Crystal & Case & Method & Remark & Harmonic frequency [cm⁻¹] \\
\hline
pristine Si(001)(2×1) & band of the wag of GeH2 bonded to two Ge (one mode per cell) at the reacting site after the step Ge2H6(g) → Ge2H5* + H* (at neighbouring atoms of two dimers in one row (bare Si and bare Ge)), simulation cell of 2.4 nm² & rev-vdW-DF2 & the product may have lower forms & 566 \\